Calculated properties

copper cluster (n = 5) on a bare TiN(111) substrate with an titanium-terminated surface, most favorable adsorption geometry found, cluster unreacted with the surface by r²SCAN+rVV10 (remark: this method missed its lab check; a larger cell may hold a lower, longer shape; the program warned about an electronic state; the slab's magnetism may be an artefact) -> ΔE for detaching one adatom to infinite separation on the surface 0.37 eV
4-atom Ru nanocluster on bare Si-Co-Si-terminated CoSi2(111), most favorable adsorption geometry found, cluster unreacted with the surface by r²SCAN+rVV10 (remark: this method missed its lab check; rests on an intact structure that is metastable against reacting with the surface; the flat form isn't level) -> ΔE for detaching one adatom to infinite separation on the surface 0.12 eV, E_frag (2 + 2 atoms, fragments adsorbed) 2.07 eV
Ru_6 on the (101) face of α-cristobalite SiO2, single silanol number 4.9 OH/nm², most favorable adsorption geometry found, cluster unreacted with the surface by r²SCAN+rVV10 (remark: this method missed its lab check; may include a change of the surface itself; rests on an intact structure that is metastable against reacting with the surface; the program warned about an electronic state) -> ΔE for detaching one adatom to infinite separation on the surface 4.24 eV
clean ZrN(100) surface with an adsorbed Ag_6 cluster, most favorable adsorption geometry found, cluster unreacted with the surface by r²SCAN+rVV10 (remark: this method missed its lab check; a larger cell may hold a lower, longer shape; the program warned about an electronic state) -> ΔE for detaching one adatom to infinite separation on the surface 0.67 eV
3-atom Cu cluster on Ru(0001), with a full layer of H in fcc hollows, most favorable adsorption geometry found, cluster unreacted with the surface by DFT (PBEsol) (remark: the same calculation in r2SCAN+rVV10 missed its lab check; rests on an intact structure that is metastable against reacting with the surface) -> ΔE for detaching one adatom to infinite separation on the surface 0.94 eV
supported Rh_5 cluster on θ-TaN(0001) terminated by a complete NH layer at the next N positions, most favorable adsorption geometry found, cluster unreacted with the surface by r²SCAN+rVV10 (remark: this method missed its lab check; rests on an intact structure that is metastable against reacting with the surface; the program warned about an electronic state; the slab's magnetism may be an artefact; an idealized termination) -> ΔE for detaching one adatom to infinite separation on the surface 2.38 eV, E_frag (3 + 2 atoms, fragments adsorbed) 3.81 eV
a 4-atom Rh cluster on bare β-Mo2N(001), lowest form found, unreacted with the surface by DFT (PBEsol) (remark: the same calculation in r2SCAN+rVV10 missed its lab check; rests on an intact structure that is metastable against reacting with the surface) -> ΔE for detaching one adatom to infinite separation on the surface 0.42 eV, E_frag (2 + 2 atoms, fragments adsorbed) 1.41 eV
a 6-atom Ir cluster on bare α-Al2O3(0001), lowest form found, unreacted with the surface by r²SCAN+rVV10 (remark: this method missed its lab check; the program warned about an electronic state) -> ΔE for detaching one adatom to infinite separation on the surface 3.68 eV
W3 cluster on Al(111), most favorable adsorption geometry found, cluster unreacted with the surface by DFT (PBEsol) (remark: the same calculation in r2SCAN+rVV10 missed its lab check; includes a reaction with the surface) -> ΔE for detaching one adatom to infinite separation on the surface 2.62 eV
a 6-atom Ir cluster on a free monolayer of MoS2, with one top S in 16 missing, lowest form found, unreacted with the surface by r²SCAN+rVV10 (remark: this method missed its lab check; each separated part has a vacancy of its own; rests on an intact structure that is metastable against reacting with the surface) -> ΔE for detaching one adatom to infinite separation on the surface -0.52 eV
Cu_4 cluster on a 1T-PtSe2 monolayer, most favorable adsorption geometry found, cluster unreacted with the surface by rev-vdW-DF2 (remark: the same calculation in r2SCAN+rVV10 missed its lab check; rests on an intact structure that is metastable against reacting with the surface) -> ΔE for detaching one adatom to infinite separation on the surface 0.81 eV
clean GaAs(110) surface with an adsorbed Au_6 cluster, most favorable adsorption geometry found, cluster unreacted with the surface by rev-vdW-DF2 (remark: the same calculation in r2SCAN+rVV10 missed its lab check; may include a change of the surface itself; a larger cell may hold a lower, longer shape; the flat form isn't level) -> ΔE for detaching one adatom to infinite separation on the surface 0.99 eV